compound  space group  functional  result
CH4FMgNa3O7P2  P21/m, monoclinic  r²SCAN+rVV10  modulus of elasticity in shear 25.8 GPa; tensile modulus 67.0 GPa; negative ratio of transverse to axial strain 0.30; mass density 2.53 g/cm³; B 53.8 GPa; universal elastic anisotropy index 0.50
C16H12Mn3N2O16  P-1, triclinic  r²SCAN+rVV10  spacing between the uppermost valence band and the next one of like spin 0.22 eV
CaFeF5  C2/c  r²SCAN+U  Pugh ratio (K/G) 2.37; longitudinal wave velocity 6.29 km s⁻¹; speed of sound (transverse waves) 3.27 km s⁻¹; average speed of sound 3.66 km s⁻¹; Debye temperature TD 447 K; minimum lattice thermal conductivity 1.2 W/mK
Tb2Rh3Si5  C2/c, monoclinic  r2SCAN  modulus of elasticity in shear 74.3 GPa; tensile modulus 193 GPa; negative ratio of transverse to axial strain 0.30; mass density 7.82 g/cm³; B 158 GPa; universal elastic anisotropy index 0.28
ZnIn5  Cmmm, orthorhombic  r2SCAN  mean atomic volume 24.6 Å³ per atom
Cu3Ag3Zn2  Pm, monoclinic  r2SCAN  formation energy from the elements 0.03 eV atom⁻¹
Ag2AuGe  C2/c  r2SCAN  electric field gradient (EFG) Vzz at silver nuclei 2.09 ×10²¹ V/m²; quadrupole asymmetry parameter for silver 0.79; electric field gradient (EFG) Vzz at germanium nuclei 12.2 ×10²¹ V/m²; quadrupole asymmetry parameter for germanium 0.67; size of the Ge NMR quadrupolar coupling CQ 58.0 MHz; highest nuclear quadrupole resonance frequency of germanium 9.30 MHz
Y2TiPt2In3  Amm2, orthorhombic  r2SCAN  free-carrier plasma energy without interband screening 3.61 eV; minimum unscreened ħω_p over polarizations 2.55 eV; lowest plasmon energy ħω_pl 12.83 eV; plasmonic figure of merit −ε′/ε″ at 633 nm 0.15; absorptance averaged over the solar spectrum in the opaque limit 39 %; luminous transmittance T_lum for a 10 nm thin film 19 %
Li2NiBr4  Cmmm, orthorhombic  HSE06  theoretical lowest direct bandgap 3.74 eV
Hf2PtZn  P4/mmm, tetragonal  r2SCAN  Hf 5d orbital occupancy per atom 3.2; occupied Hf 5d band centre relative to EF -2.77 eV; Pt 5d orbital occupancy per atom 8.9; occupied Pt 5d band centre relative to EF -4.34 eV; Zn 3d orbital occupancy per atom 9.9; occupied Zn 3d band centre relative to EF -7.70 eV
Sc5SnTe5  C2/m, monoclinic  r²SCAN+rVV10  mean Bader basin volume V_Bader of Sc 12.2 Å^3; mean Bader basin volume V_Bader of Sn 38.0 Å^3; mean Bader basin volume V_Bader of Te 39.9 Å^3
Sr3Cu2Zn2Bi4  P-3m1, trigonal  HSE06  theoretical electronic band gap Eg with SOC included 0.00 eV
cubic double perovskite Ba2GdRuO6  -  HSE06  theoretical bandgap 2.20 eV
ScMnC2  P63/mmc, hexagonal  r2SCAN  magnetic moment 0.00 μB/atom
Cu13Au2  P-1, triclinic  r2SCAN  partial DOS of Cu 3d states at EF per eV and Cu atom 0.096; partial DOS of Au 5d states at EF per eV and Au atom 0.083
TlCuUS3  Cmcm, orthorhombic  r2SCAN  magnitude of the U spin magnetic moment with spin-orbit coupling 1.81 Bohr magnetons; net μ_spin (SOC) 1.89 μB per formula unit
Zr2AlSi  Pmmn, orthorhombic  r2SCAN  mean Bader basin volume V_Bader of Zr 16.4 Å^3; mean Bader basin volume V_Bader of Al 16.6 Å^3; mean Bader basin volume V_Bader of Si 25.7 Å^3
La2NiPtC  P4/mmm  r2SCAN  real relative permittivity (n² − k²) at 633 nm 1.9; imaginary part of the dielectric constant at a wavelength of 633 nm 14
Ba4AsSe3  Pm-3m, cubic  r²SCAN+rVV10  shortest Ba–As bond length 3.31 angstrom; shortest Ba–Se bond length 3.31 angstrom
Y2CoNi3  R-3m, rhombohedral  r2SCAN  unscreened plasma frequency 2.40 eV; r.m.s. Fermi speed 2.61 ×10⁵ m/s; ρλ 23.9 ×10⁻¹⁶ Ω m²; lowest Drude plasma frequency 2.36 eV; max. plasma freq. 2.48 eV; resistivity × MFP along the best axis 22.5 ×10⁻¹⁶ Ω m²
Ba4ZrAs4  P42/nmc, tetragonal  r²SCAN+rVV10  mean atomic volume 35.2 Å³ per atom
Ta4BS5  C2/m, monoclinic  r2SCAN  unscreened plasma frequency 2.47 eV; r.m.s. Fermi speed 4.42 ×10⁵ m/s; ρλ 41.4 ×10⁻¹⁶ Ω m²; lowest Drude plasma frequency 0.78 eV; max. plasma freq. 3.93 eV; resistivity × MFP along the best axis 18.7 ×10⁻¹⁶ Ω m²
C9H4Cl3IO  P-1, triclinic  r²SCAN+rVV10  energy above the convex hull 406 meV per atom; cohesive energy (E_coh) 4.79 eV atom⁻¹; mass density 2.26 g/cm³; ΔEf with SOC 0.039 eV atom⁻¹
Sr2AgPuO6  C2/m, monoclinic  r²SCAN shifted to the HSE06 gap  n(589 nm) nearly ⊥ bc 2.63; n (λ = 589 nm, E at 18° to c) 3.18; refractive index n at 18° from [010] (λ = 589 nm) 3.29